DFT results

| compound | system | theory | remark | O 1s binding energy (referenced to the vacuum level of the adsorbate-free surface, calibrated to one measured line) [eV] | O 1s binding energy shift relative to the substrate peak [eV] |
|---|---|---|---|---|---|
| α-cristobalite SiO2(101) surface with 4.9 single silanol groups per nm² | surface O atom (bonded to Si, and to Ga of the adsorbate; 0.3 Å below the adsorbate-free surface's top heavy atom) beside the adsorbed product of the step O-Ga(NMe2)2* + H → O-Ga(NMe2)(NMeCH2)* + H2 (earlier: Ga(NMe2)3 monomer binds at O-H and loses NMe2 as HNMe2), surface coverage 0.61 nm⁻² | HSE06 ΔSCF on r²SCAN+rVV10 geometries | its lab check passed, but had no case like this; the product may have lower forms | 536.82 | -1.13 |